Relaxed structures from a DFT study of these cases:
- an O vacancy with added H near the interface of Al2O3 on cation-terminated In0.5Ga0.5As(001)
- an O vacancy near the interface of Al2O3 on cation-terminated In0.5Ga0.5As(001)

They can include metastable forms and reference structures, such as a clean host or a free molecule. Learned potentials proposed many of the starting structures, and made any amorphous part.

A periodic cell (Al58As48Ga28H3In28O97, net moment 1 μB), relaxed in r2SCAN:
262
Lattice="11.849 0 0 0 11.7451 0 0.4268 0.5867 31.418" pbc="T T T"
In 6.538 5.625 0.022
In 0.475 0.111 0.062
Ga 9.106 3.129 0.1
O 7.892 10.594 0.128
Ga 2.675 3.305 0.244
In 11.439 6.597 0.277
In 6.143 0.055 0.453
Ga 2.919 9.167 0.859
Ga 8.982 9.27 0.853
As 4.394 4.733 1.516
As 7.659 1.803 1.657
As 10.266 4.702 1.665
As 1.691 1.663 1.829
As 1.558 7.462 1.829
As 7.543 7.461 1.751
As 10.56 10.77 1.887
As 4.436 10.623 2.009
In 0.056 3.207 3.129
In 5.932 3.256 3.08
Ga 9.029 0.352 3.227
Ga 3.111 6.072 3.191
Ga 8.891 6.063 3.25
In 6.006 8.951 3.292
In 0.088 9.101 3.323
Ga 3.015 0.337 3.398
As 1.698 4.624 4.638
As 7.645 10.526 4.63
As 4.47 1.786 4.723
As 10.316 1.823 4.718
As 7.529 4.613 4.696
As 4.341 7.577 4.736
As 10.305 7.556 4.682
As 1.695 10.534 4.796
In 6.039 0.226 6.141
In 0.099 6.106 6.128
Ga 8.96 9.054 6.141
In 11.893 0.291 6.17
Ga 3.044 3.202 6.165
Ga 8.926 3.207 6.19
In 5.978 6.113 6.174
Ga 3.031 9.063 6.235
As 1.673 1.737 7.633
As 10.326 4.66 7.624
As 7.582 7.602 7.621
As 4.422 10.536 7.645
As 10.31 10.523 7.618
As 7.596 1.705 7.651
As 4.388 4.653 7.653
As 1.654 7.58 7.652
Ga 8.959 0.228 9.107
Ga 3.031 0.256 9.092
In 5.991 3.179 9.114
In 11.907 3.182 9.115
Ga 3.024 6.116 9.105
Ga 8.96 6.129 9.077
In 5.982 9.045 9.123
In 11.885 9.05 9.105
As 1.635 10.537 10.548
As 4.39 1.713 10.574
As 10.325 1.688 10.585
As 1.642 4.683 10.57
As 7.604 4.668 10.561
As 4.388 7.554 10.587
As 10.314 7.555 10.581
As 7.602 10.494 10.575
In 6.028 0.256 12.02
Ga 3.012 3.21 11.995
Ga 8.971 3.194 12.024
Ga 2.963 9.026 11.983
Ga 8.932 8.993 12.04
In 6.023 6.118 12.079
In 11.914 6.119 12.099
In 11.906 11.966 12.09
As 4.373 10.475 13.364
As 7.614 1.746 13.486
As 1.637 1.798 13.478
As 4.38 4.642 13.49
As 10.283 10.436 13.508
As 10.34 4.612 13.56
As 7.628 7.546 13.6
As 1.614 7.638 13.572
Ga 3.041 11.987 14.739
Ga 3.031 6.132 14.941
In 5.922 9.058 14.91
Ga 8.964 11.971 14.911
In 5.944 3.148 14.963
In 11.91 3.177 15.11
Ga 8.962 5.992 15.097
In 11.75 8.967 15.123
As 1.581 10.691 16.215
As 4.451 1.476 16.313
As 7.372 10.725 16.327
As 4.48 7.513 16.448
As 10.379 1.505 16.495
As 7.623 4.407 16.511
As 1.728 4.718 16.477
As 10.27 7.428 16.758
Ga 2.892 9.051 17.388
Ga 3.075 2.958 17.615
Ga 8.703 9.175 17.587
In 6.634 6.525 17.73
Ga 8.898 2.787 17.946
In 0.468 0.5 18.038
O 1.511 8.02 18.158
In 6.061 0.477 18.25
In 0.47 6.212 18.301
O 1.643 2.158 18.587
H 7.436 8.412 18.581
O 7.861 1.496 18.911
O 4.373 3.373 18.912
H 9.683 3.664 18.962
O 2.837 10.041 19.078
O 8.79 10.317 19.159
O 3.415 6.055 19.499
O 4.33 0.746 19.585
Al 1.379 9.013 19.588
Al 4.658 4.899 19.726
O 6.138 5.919 19.75
O 5.757 10.322 19.712
O 0.771 4.669 19.768
O 11.528 9.381 19.846
Al 7.319 9.567 19.954
O 11.74 11.809 19.994
Al 1.193 2.999 20.066
Al 4.048 10.832 20.136
Al 10.272 10.715 20.156
O 11.813 6.996 20.478
Al 4.413 2.295 20.553
Al 8.064 1.504 20.722
O 11.513 2.55 20.818
O 6.321 2.211 20.889
O 2.298 8.348 20.948
Al 3.153 6.849 20.978
O 9.635 0.543 21.126
O 2.654 2.973 21.076
O 7.257 8.275 21.196
O 4.831 4.073 21.326
Al 0.507 5.555 21.252
Al 6.251 6.762 21.333
Al 11.044 8.377 21.339
O 9.607 9.588 21.407
O 8.608 3.131 21.478
Al 11.48 0.908 21.659
O 3.224 10.653 21.796
Al 10.336 3.323 21.932
Al 6.746 3.724 21.885
O 7.392 11.902 21.871
O 2.179 5.702 21.988
O 4.607 6.977 21.971
O 4.353 1.233 22.155
O 11.005 4.943 22.235
O 6.979 5.481 22.335
O 1.304 0.966 22.391
Al 3.119 4.119 22.415
O 9.944 7.429 22.476
Al 8.55 8.578 22.521
O 0.374 9.083 22.524
Al 2.195 9.277 22.468
Al 6.04 1.106 22.57
Al 9.034 11.512 22.804
Al 2.927 12.147 22.808
O 10.911 11.466 23.036
O 11.053 2.334 23.232
O 6.569 2.716 23.331
Al 10.324 6.057 23.492
O 1.653 3.777 23.594
O 2.927 8.124 23.629
O 4.216 4.775 23.669
O 8.599 9.989 23.682
Al 1.104 2.089 23.799
Al 3.855 6.585 23.782
O 7.646 7.71 23.833
Al 11.852 10.247 23.828
O 8.87 1.19 23.93
Al 7.308 6.008 24.032
O 1.831 10.35 24.076
O 8.99 5.198 24.23
O 6.217 0.471 24.344
O 2.846 1.316 24.353
O 11.8 6.384 24.438
Al 7.363 1.799 24.585
Al 1.23 5.129 24.723
O 5.326 6.823 24.725
Al 10.352 1.69 24.885
Al 2.444 8.996 25.097
Al 8.212 8.955 25.107
O 12.133 1.468 25.227
Al 5.074 4.675 25.231
O 6.837 4.797 25.232
O 2.685 5.951 25.242
O 11.058 9.567 25.24
O 6.391 9.556 25.386
O 9.511 7.576 25.553
Al 8.572 4.154 25.699
Al 11.444 7.784 25.709
O 10.275 3.369 25.768
Al 6.113 11.241 25.829
Al 3.734 1.48 25.88
Al 5.434 8.169 25.892
O 4.666 3.044 25.951
O 7.864 2.531 26.055
O 1.286 8.324 26.212
O 3.769 8.765 26.217
O 9.783 0.506 26.255
O 1.075 4.315 26.299
O 4.608 11.812 26.519
O 8.625 9.709 26.7
Al 10.318 10.517 26.701
Al 0.777 1.056 26.837
O 4.573 5.372 26.9
Al 2.661 5.114 27.016
O 11.177 6.572 27.05
O 2.431 1.499 27.117
Al 11.456 3.673 27.08
Al 9.412 6.655 27.054
O 6.607 7.479 27.078
O 12.129 11.184 27.062
O 8.759 5.045 27.248
O 6.979 12.057 27.187
Al 8.492 1.28 27.352
Al 2.637 8.102 27.598
Al 4.898 3.67 27.726
O 11.579 2.075 27.86
O 1.954 6.458 27.978
Al 7.659 8.84 28.036
Al 5.635 6.338 28.127
O 3.145 3.817 28.203
O 10.854 9.452 28.209
Al 5.45 12.104 28.344
O 4.95 2.093 28.45
Al 12.145 6.208 28.448
O 4.199 7.564 28.409
O 6.083 9.714 28.441
O 8.834 2.664 28.526
O 6.305 4.617 28.468
O 8.893 7.465 28.465
Al 0.393 10.419 28.618
Al 8.048 4.219 28.716
O 11.782 4.497 28.679
O 1.992 9.531 28.685
Al 3.117 1.961 28.755
O 9.265 12.046 28.802
O 3.746 11.904 29.138
Al 10.583 1.414 29.218
Al 5.221 8.568 29.435
Al 10.019 8.475 29.46
O 8.465 9.504 29.518
O 6.216 7.117 29.745
O 11.465 7.186 29.679
O 11.77 11.774 29.716
Al 3.054 10.479 29.762
Al 8.104 11.162 29.784
O 6.549 12.033 29.821
O 1.745 2.131 29.906
Al 0.659 3.534 30.017
O 8.347 4.744 30.432
O 10.91 2.676 30.562
O 4.202 9.382 30.587
H 4.138 3.236 30.691
O 1.507 4.649 31.066
O 10.466 8.8 31.186
O 2.155 10.78 31.242

A periodic cell (Al58As48Ga28H3In28O97, charge -1), relaxed in r2SCAN:
262
Lattice="11.849 0 0 0 11.7451 0 0.4268 0.5867 31.418" pbc="T T T"
In 6.511 5.636 0.011
In 0.461 0.135 0.055
Ga 9.086 3.148 0.098
O 7.864 10.602 0.139
Ga 2.662 3.312 0.242
In 11.434 6.588 0.277
In 6.121 0.063 0.471
Ga 2.89 9.167 0.842
Ga 8.957 9.269 0.849
As 4.392 4.716 1.515
As 7.66 1.797 1.658
As 10.261 4.692 1.664
As 7.532 7.445 1.748
As 1.693 1.652 1.824
As 1.556 7.447 1.818
As 10.554 10.755 1.877
As 4.422 10.596 2.006
In 0.042 3.176 3.129
In 5.926 3.232 3.083
Ga 9.024 0.322 3.225
Ga 3.104 6.043 3.187
Ga 8.88 6.037 3.246
In 5.99 8.92 3.292
In 0.074 9.075 3.314
Ga 3.003 0.303 3.397
As 1.702 4.576 4.627
As 7.649 10.476 4.621
As 4.474 1.736 4.714
As 10.321 1.774 4.718
As 7.534 4.571 4.695
As 4.344 7.525 4.735
As 10.31 7.506 4.672
As 1.694 10.483 4.791
In 6.039 0.164 6.136
In 0.1 6.044 6.123
Ga 8.96 8.986 6.135
In 11.891 0.228 6.176
Ga 3.044 3.139 6.16
Ga 8.926 3.146 6.192
In 5.978 6.054 6.183
Ga 3.027 8.998 6.234
As 7.608 1.625 7.643
As 1.688 1.66 7.628
As 4.398 4.57 7.645
As 10.343 4.581 7.615
As 1.664 7.497 7.647
As 7.6 7.522 7.621
As 10.32 10.435 7.608
As 4.438 10.452 7.633
In 5.995 3.085 9.114
In 11.911 3.089 9.118
Ga 3.035 6.02 9.106
Ga 8.977 6.031 9.082
In 5.996 8.957 9.127
In 11.889 8.953 9.106
Ga 3.047 11.906 9.086
Ga 8.964 11.869 9.103
As 7.639 4.537 10.55
As 1.669 10.418 10.526
As 4.417 1.593 10.567
As 10.354 1.551 10.566
As 1.662 4.572 10.565
As 4.423 7.438 10.575
As 10.322 7.458 10.584
As 7.615 10.398 10.58
Ga 8.977 3.012 12.019
Ga 3.031 3.077 11.989
Ga 3.005 8.909 11.974
In 6.078 6.003 12.066
In 11.928 6.007 12.091
Ga 8.935 8.885 12.066
In 11.937 11.823 12.084
In 6.041 11.884 12.056
As 4.459 4.477 13.433
As 4.386 10.352 13.384
As 1.691 1.618 13.468
As 7.652 1.575 13.538
As 10.363 4.434 13.488
As 1.651 7.524 13.535
As 10.32 10.315 13.514
As 7.635 7.438 13.611
Ga 3.124 6.006 14.824
Ga 3.081 11.841 14.829
In 5.942 2.958 15
In 11.904 2.968 15.039
Ga 8.993 5.795 15.014
In 5.929 8.974 14.974
Ga 8.999 11.774 15.01
In 11.804 8.861 15.123
As 1.919 4.415 16.253
As 1.615 10.532 16.31
As 4.596 1.207 16.404
As 4.418 7.365 16.408
As 10.375 1.432 16.54
As 7.547 4.386 16.466
As 7.545 10.402 16.463
As 10.387 7.15 16.576
Ga 3.2 2.742 17.607
Ga 8.449 8.363 17.557
Ga 2.925 8.894 17.57
In 6.621 6.538 17.686
Ga 8.925 2.902 17.91
In 0.624 5.923 17.859
In 0.506 0.437 18.059
O 1.405 7.869 18.193
In 6.428 11.97 18.396
O 1.649 2.157 18.57
H 9.813 3.807 18.819
O 7.866 1.749 18.948
O 4.388 3.369 18.906
O 3.316 9.883 19.005
H 8.603 8.496 19.17
O 8.573 10.929 19.275
O 3.4 6.08 19.458
O 4.502 0.725 19.616
O 0.713 4.78 19.674
Al 4.643 4.919 19.686
O 6.12 5.939 19.727
Al 0.839 8.466 19.707
O 11.234 9.443 19.844
O 5.996 10.325 19.85
Al 1.187 3.087 20.002
O 11.686 11.878 20.012
Al 4.242 10.788 20.13
Al 10.128 10.939 20.099
Al 7.642 9.716 20.177
Al 4.454 2.303 20.519
O 11.748 7.192 20.602
Al 8.074 1.618 20.747
O 11.534 2.659 20.818
O 6.327 2.292 20.943
Al 3.124 6.919 20.913
O 2.19 8.389 20.869
O 2.634 3.036 21.021
O 9.649 0.724 21.223
Al 0.459 5.655 21.177
O 4.808 4.136 21.308
Al 6.202 6.814 21.292
O 7.187 8.304 21.289
Al 10.813 8.55 21.408
O 9.29 9.729 21.357
O 8.597 3.259 21.499
Al 11.47 0.999 21.667
O 3.257 10.686 21.781
Al 10.331 3.41 21.922
Al 6.728 3.818 21.899
O 2.132 5.752 21.909
O 4.554 7.037 21.934
O 7.4 12.03 21.943
O 4.334 1.328 22.168
O 10.959 5.064 22.184
O 1.291 1.014 22.393
Al 3.106 4.181 22.351
O 6.933 5.575 22.355
Al 2.133 9.351 22.375
O 9.828 7.57 22.538
O 12.12 9.226 22.471
Al 6.024 1.221 22.585
Al 8.382 8.655 22.62
Al 2.926 0.441 22.773
Al 8.997 11.628 22.855
O 10.865 11.557 23.086
O 11.053 2.43 23.233
O 6.543 2.831 23.367
Al 10.285 6.148 23.476
O 1.65 3.84 23.572
O 4.18 4.842 23.639
O 2.847 8.166 23.556
Al 3.825 6.653 23.733
O 8.568 10.078 23.743
Al 1.113 2.15 23.791
Al 11.831 10.34 23.839
O 8.845 1.306 23.98
O 7.589 7.792 23.962
O 1.8 10.399 24.041
Al 7.251 6.087 24.052
O 8.959 5.294 24.241
O 2.832 1.342 24.348
O 6.182 0.577 24.375
O 11.769 6.454 24.419
Al 7.328 1.904 24.616
Al 1.21 5.193 24.691
O 5.287 6.891 24.696
Al 10.351 1.77 24.88
Al 2.418 9.035 25.037
O 12.13 1.549 25.227
Al 5.038 4.722 25.198
O 6.803 4.866 25.246
O 2.659 6.019 25.22
Al 8.208 9.04 25.175
O 11.047 9.64 25.249
O 6.38 9.645 25.427
O 9.513 7.662 25.589
Al 8.552 4.23 25.699
Al 11.428 7.85 25.709
O 10.254 3.442 25.769
Al 6.095 11.327 25.84
Al 3.716 1.524 25.869
O 4.639 3.096 25.936
Al 5.429 8.233 25.866
O 7.833 2.618 26.097
O 1.275 8.383 26.187
O 3.751 8.822 26.158
O 9.781 0.577 26.267
O 1.059 4.38 26.278
O 4.593 11.875 26.548
Al 10.319 10.587 26.714
Al 0.767 1.123 26.834
O 8.626 9.787 26.752
O 4.556 5.427 26.875
Al 2.647 5.176 26.988
O 11.178 6.619 27.045
O 2.423 1.554 27.119
Al 11.448 3.737 27.07
Al 9.415 6.71 27.064
O 6.607 7.54 27.061
O 12.119 11.25 27.062
O 6.966 12.128 27.202
O 8.75 5.105 27.255
Al 8.485 1.34 27.356
Al 2.633 8.17 27.552
Al 4.881 3.73 27.703
O 11.571 2.14 27.858
O 1.958 6.524 27.958
Al 5.629 6.389 28.092
Al 7.666 8.886 28.064
O 3.129 3.881 28.186
O 10.867 9.498 28.217
O 6.296 4.668 28.443
Al 12.155 6.261 28.436
O 4.202 7.636 28.358
Al 5.442 12.185 28.355
O 4.938 2.165 28.452
O 8.853 2.714 28.539
O 8.895 7.508 28.482
O 6.11 9.756 28.487
Al 0.399 10.477 28.612
Al 8.038 4.261 28.708
O 11.788 4.552 28.676
O 2.001 9.596 28.655
Al 3.107 2.026 28.753
O 9.249 12.093 28.81
Al 10.56 1.478 29.207
O 3.747 11.968 29.158
Al 5.213 8.602 29.428
Al 10.035 8.516 29.468
O 8.489 9.547 29.539
O 6.188 7.138 29.735
O 11.481 7.23 29.675
O 11.759 11.829 29.707
Al 3.056 10.528 29.752
Al 8.09 11.201 29.789
O 6.544 12.095 29.831
O 1.734 2.179 29.901
Al 0.648 3.578 30.013
O 8.325 4.767 30.432
O 10.902 2.721 30.56
O 4.185 9.409 30.574
H 4.114 3.251 30.673
O 1.498 4.679 31.077
O 10.461 8.8 31.203
O 2.136 10.796 31.227

A periodic cell (Al58As48Ga28H3In28O97, net moment 1 μB), relaxed in r2SCAN:
262
Lattice="11.849 0 0 0 11.7451 0 0.4268 0.5867 31.418" pbc="T T T"
In 6.543 5.605 0.048
In 0.478 0.079 0.117
Ga 9.084 3.093 0.091
O 7.901 10.605 0.13
Ga 2.675 3.287 0.249
In 11.437 6.596 0.316
In 6.142 0.058 0.446
Ga 2.928 9.167 0.903
Ga 8.984 9.272 0.86
As 4.386 4.733 1.518
As 7.647 1.804 1.668
As 10.252 4.685 1.657
As 1.693 1.67 1.846
As 7.542 7.469 1.755
As 1.556 7.469 1.859
As 10.552 10.77 1.911
As 4.447 10.64 2.023
In 0.059 3.225 3.138
In 5.931 3.275 3.095
Ga 9.03 0.374 3.244
Ga 3.119 6.082 3.207
Ga 8.896 6.075 3.251
In 6.021 8.971 3.306
Ga 3.026 0.356 3.415
In 0.094 9.117 3.353
As 1.701 4.643 4.646
As 7.651 10.555 4.642
As 4.473 1.811 4.736
As 10.322 1.851 4.726
As 7.53 4.644 4.702
As 4.348 7.602 4.74
As 10.303 7.573 4.69
As 1.7 10.564 4.809
In 0.112 6.139 6.135
In 6.054 0.265 6.154
In 11.907 0.333 6.186
Ga 3.053 3.236 6.178
Ga 8.941 3.252 6.195
In 5.995 6.159 6.19
Ga 3.045 9.098 6.243
Ga 8.973 9.09 6.151
As 1.682 1.785 7.648
As 7.607 1.762 7.646
As 10.338 4.709 7.632
As 7.594 7.658 7.635
As 4.433 10.578 7.649
As 10.319 10.569 7.623
As 4.398 4.697 7.653
As 1.661 7.623 7.65
Ga 3.052 0.308 9.1
Ga 8.973 0.299 9.104
In 11.92 3.239 9.131
In 6.025 3.252 9.119
Ga 3.041 6.169 9.102
Ga 8.986 6.197 9.088
In 6 9.11 9.141
In 11.908 9.107 9.108
As 1.662 10.587 10.55
As 4.426 1.778 10.562
As 10.327 1.756 10.591
As 1.659 4.75 10.575
As 7.627 4.75 10.569
As 4.405 7.606 10.582
As 10.326 7.641 10.597
As 7.603 10.597 10.578
Ga 3.058 3.279 11.977
Ga 8.989 3.284 12.039
Ga 2.999 9.081 11.987
Ga 8.943 9.117 12.039
In 11.915 0.273 12.07
In 6.051 0.359 12.059
In 6.056 6.21 12.088
In 11.942 6.207 12.102
As 1.691 1.829 13.411
As 4.394 10.549 13.373
As 7.63 1.863 13.533
As 4.432 4.706 13.485
As 10.284 10.545 13.529
As 10.351 4.725 13.559
As 1.649 7.717 13.591
As 7.61 7.715 13.592
Ga 3.059 0.302 14.758
Ga 3.092 6.197 14.919
Ga 8.988 0.355 14.965
In 5.941 3.224 15.036
In 12.007 3.251 14.982
Ga 9.002 6.22 15.038
In 5.987 9.282 14.989
In 11.749 9.051 15.11
As 1.564 10.755 16.243
As 4.495 1.473 16.353
As 10.483 1.691 16.422
As 1.845 4.688 16.402
As 7.608 4.716 16.447
As 4.434 7.698 16.437
As 7.423 10.92 16.482
As 10.284 7.564 16.757
Ga 2.72 9.067 17.516
Ga 3.076 2.914 17.609
Ga 8.621 9.257 17.721
Ga 9.157 3.24 17.757
In 6.415 6.622 17.752
In 0.431 0.553 18.073
In 0.359 6.051 18.056
O 1.453 7.863 18.225
H 7.448 8.097 18.193
In 6.036 0.598 18.506
O 1.612 2.229 18.637
H 10.07 4.225 18.587
O 8.203 1.988 18.714
O 4.368 3.303 18.912
O 2.555 9.989 19.173
O 8.513 10.261 19.38
O 4.039 0.737 19.602
O 3.523 5.889 19.608
Al 4.831 4.79 19.734
Al 1.148 8.71 19.727
O 0.763 4.78 19.807
O 6.191 5.987 19.766
O 11.341 9.398 19.881
O 5.521 10.288 19.863
O 11.537 11.863 19.984
Al 1.209 3.108 20.093
Al 3.819 10.804 20.138
Al 10.118 10.722 20.175
Al 8.302 1.75 20.42
O 6.56 1.411 20.628
Al 4.362 2.237 20.557
O 11.913 7.207 20.598
Al 7.092 10.011 20.592
O 11.516 2.607 20.831
Al 3.189 6.793 20.995
O 2.356 8.301 21.011
O 2.723 3.104 21.139
O 5.373 3.755 21.081
O 9.454 0.579 21.163
Al 0.483 5.69 21.262
O 7.213 8.337 21.316
O 8.649 3.29 21.36
Al 6.266 6.813 21.356
Al 10.958 8.472 21.452
O 9.572 9.724 21.609
Al 11.432 0.928 21.657
Al 10.374 3.403 21.948
Al 6.933 3.792 21.931
O 3.124 10.672 21.853
O 4.617 6.931 22.018
O 7.259 11.108 22.003
O 4.43 1.205 22.126
O 2.132 5.734 22.068
O 10.996 5.029 22.247
O 1.29 1.034 22.343
Al 6.148 0.787 22.366
O 7.001 5.526 22.37
O 9.874 7.447 22.506
Al 2.184 9.26 22.517
Al 2.848 4.129 22.587
O 0.364 9.102 22.571
Al 8.477 8.572 22.651
Al 2.938 0.474 22.758
Al 9.054 11.292 22.801
O 10.942 11.467 23.023
O 6.724 2.476 23.055
O 10.975 2.331 23.232
Al 10.271 6.092 23.547
O 4.191 4.705 23.558
O 1.474 3.765 23.671
Al 3.82 6.553 23.746
O 2.922 8.107 23.687
Al 1.025 2.038 23.821
O 8.847 1.009 23.876
O 7.589 7.671 23.946
O 8.7 9.885 23.88
Al 11.85 10.254 23.893
Al 7.26 5.977 24.087
O 8.956 5.161 24.247
O 1.802 10.316 24.174
O 2.796 1.362 24.312
O 6.183 12.121 24.274
Al 7.347 1.674 24.467
O 11.751 6.397 24.492
Al 1.128 5.129 24.809
O 5.269 6.713 24.755
Al 10.272 1.6 24.878
O 12.062 1.365 25.214
Al 4.984 4.686 25.22
O 6.765 4.68 25.174
O 2.675 5.833 25.224
Al 8.183 8.885 25.228
Al 2.423 8.964 25.16
O 11.058 9.541 25.298
O 6.352 9.498 25.428
O 9.494 7.526 25.607
Al 8.524 4.074 25.695
O 10.235 3.303 25.783
Al 11.415 7.774 25.789
Al 6.065 11.2 25.789
Al 3.69 1.463 25.855
O 7.842 2.429 25.929
O 4.582 3.046 25.929
Al 5.405 8.101 25.912
O 1.273 8.261 26.272
O 3.749 8.683 26.273
O 9.736 12.188 26.261
O 1.012 4.279 26.354
O 4.56 11.786 26.461
Al 10.279 10.47 26.746
Al 0.731 1 26.834
O 8.596 9.646 26.796
O 4.521 5.344 26.926
Al 2.625 5.048 27.048
O 2.384 1.46 27.091
Al 11.39 3.613 27.119
O 11.149 6.518 27.099
Al 9.384 6.594 27.101
O 6.571 7.414 27.099
O 12.093 11.138 27.113
O 8.68 5 27.232
O 6.932 11.998 27.167
Al 8.437 1.234 27.336
Al 4.854 3.633 27.721
Al 2.617 8.037 27.655
O 11.534 2.006 27.871
O 1.925 6.39 28.008
Al 7.624 8.774 28.111
O 3.105 3.754 28.214
Al 5.584 6.301 28.17
O 10.84 9.381 28.231
Al 5.434 12.061 28.334
O 4.915 2.042 28.412
O 8.647 2.627 28.463
O 6.231 4.589 28.497
Al 12.116 6.143 28.497
O 8.866 7.401 28.518
O 4.163 7.506 28.487
O 6.058 9.657 28.482
Al 12.232 10.339 28.649
Al 3.082 1.899 28.739
Al 7.966 4.189 28.722
O 11.724 4.435 28.715
O 1.98 9.47 28.73
O 9.256 12.017 28.806
O 3.724 11.849 29.109
Al 10.638 1.277 29.258
Al 10.004 8.424 29.498
Al 5.198 8.526 29.487
O 8.453 9.462 29.567
O 11.446 7.138 29.718
O 6.221 7.092 29.764
Al 3.045 10.443 29.791
Al 8.092 11.132 29.793
O 11.777 11.678 29.766
O 6.533 11.997 29.814
O 1.711 2.062 29.897
Al 0.634 3.47 30.035
O 8.324 4.711 30.426
O 10.879 2.6 30.555
O 4.194 9.359 30.629
H 4.125 3.208 30.688
O 1.495 4.597 31.054
O 10.48 8.798 31.203
O 2.169 10.773 31.273
